DFT results

[r2SCAN] Ag2HgGeSe3Te (Cm): E_form = -0.2 eV/atom